| Crystal | Space group | Theory | Mean atomic volume [Å³ per atom] |
|---|---|---|---|
| Be2 Nb2 O7 | P-1 | PBEsol | 10.4 |